Simulation summary

We ran ωB97M-V//r2SCAN+rVV10 with a CCSD(T) cluster correction on the reaction O-H* + SiMe3(NMe2) → O-SiMe2(NMe2)* + CH4 (first ligand exchange) on α-cristobalite SiO2(101) with 4.9 single silanols per nm² (1.63 nm² cell) (remark: r2SCAN+rVV10 missed its lab check on barriers; a higher saddle may lie on the way) and found that its activation barrier (from the adsorbed state) is 2.17 eV, its transition-state energy (relative to the separated reactants) is 1.23 eV and its reverse barrier (from the adsorbed products) is 3.25 eV.